Calculated properties

formula	symmetry	system	method	remark	result
HfTi₅Ga₂O₂	Amm2, orthorhombic	-	DFT-PBEsol	-	bulk modulus 164 GPa
Hf₃Ir₅	Pbam, orthorhombic	-	DFT-r2SCAN	-	volume 16.4 Å³/atom
cubic antiperovskite Ca₃GeO	Pm-3m, cubic	-	MACE-MPA-0 (machine-learned potential)	-	energy of formation -1.63 eV/atom
TiGeO₄	Cm, monoclinic	-	G0W0+BSE	-	binding energy of the lowest direct exciton 0.834 eV; energy of the lowest bright exciton 4.390 eV; refractive index at 589 nm with excitons 2.097
TaCo₂	Fd-3m, cubic	external pressure of 12 GPa	PBEsol+DMFT	-	largest lasting moment of a d shell in the paramagnet 0.213 μB; largest instantaneous moment of a d shell 1.461 μB; mass enhancement of the quasiparticles 1.336
Ti₈CoPd₃	P4/mmm, tetragonal	-	DFT-PBEsol	-	volume 15.1 Å³/atom
FeRh2In	P4/mmm	spins parallel	DFT-PBEsol	-	net moment 1.05 μB/atom
NaMg₂AlSeS₃	Cm, monoclinic	-1% biaxial strain parallel to (010)	DFT-HSE06	doubtful	hole mass (harmonic mean over directions) 1.678 m_e
C8H2Cl4O4	C2/m	at 4.5 GPa	DFT (LDA)	doubtful	mean electron mass 2.14 m_e
MgAgAlSe₃	Cc, monoclinic	-	DFT-HSE06	-	density 4.332 g/cm³; mean distance to the nearest neighbour 2.446 Å; lattice constant a 7.106 Å; lattice constant b 12.70 Å; lattice constant c 7.006 Å; β of the conventional cell 106.2 °
LaIr₃Ni₂	P6/mmm, hexagonal	-	DFT-PBEsol	-	elastic constant C33 369.1 GPa; elastic constant C44 100.2 GPa; Poisson's ratio (Hill average) 0.315; longitudinal speed of sound in a polycrystal 4.887 km/s; transverse speed of sound in a polycrystal 2.538 km/s; elastic Debye temperature 336.1 K
AlInSi₂Te₆	P312, trigonal	-	r2SCAN+D3(BJ)	-	volume 30.2 Å³/atom
Pb₂HfZrO₆	P4/mmm, tetragonal	-	MGGAC	doubtful	mean electron mass 0.28 m_e
TiFeSi	P6₃/mmc, hexagonal	-	PET-OMat-S (machine-learned potential)	-	elastic constant C44 15.04 GPa; Poisson's ratio (Hill average) 0.422; longitudinal speed of sound in a polycrystal 5.846 km/s; transverse speed of sound in a polycrystal 2.143 km/s; elastic Debye temperature 308.4 K
CF4	C2/c	at 4 GPa	vdW-DF-C09	without LO-TO splitting	top optical phonon 1268 cm-1
C₁₀H₈BrN₃O₂	P2₁/m, monoclinic	+2% biaxial strain parallel to (001)	EV93	doubtful: the k-points may have missed a band edge, or a crossing of bands	hole mass (harmonic mean over directions) 6.615 m_e
C₄H₆AuF₆N₂P	Pa-3, cubic	under uniaxial strain of +1% in the [110] direction	r2SCAN+D3(BJ)	-	uniaxial stress, positive in tension 0.133 GPa
Pb₂ScNbO₆	C2/m, monoclinic	-	M06-SX	-	onset of strong absorption (10 per μm) 4.466 eV; reflectance at 589 nm 18.30 %; refractive index at 589 nm 2.495; extinction coefficient at 589 nm 0.000; refractive index at 193 nm 2.527; extinction coefficient at 193 nm 1.596
Ti₅MoFe₆	Immm, orthorhombic	under uniaxial strain of +1.2% in the [100] direction	DFT-PBEsol	-	density of states within about 0.4 eV of the Fermi level 0.854 states/eV per atom; spin polarisation near the Fermi level 31.46 %; largest spin moment on one atom 0.547 μB; energy relative to the unstrained cell 0.964 meV/atom; uniaxial stress, positive in tension 2.447 GPa
Hf₃S₄SeTe	P3m1, trigonal	+1.6% biaxial strain parallel to (0001)	DFT (LDA)	-	density of states within about 0.2 eV of the Fermi level 0.187 states/eV per atom
C₆Br₆	P2₁/c, monoclinic	lattice parameters set to C₆I₆ values	B3PW91	-	calculated band gap 4.20 eV
Lu₄FeZn₃	P4/mmm, tetragonal	-	DFT (LDA)	-	density of states within about 0.2 eV of the Fermi level 0.778 states/eV per atom
Mg₂Cd₅S₅Se₂	Cm, monoclinic	-	DFT-r2SCAN	-	volume 25.5 Å³/atom
Ca2Ga2O5	Ima2	-2.4% uniaxial strain along [010]	DFT-r2SCAN	-	volume 12.1 Å³/atom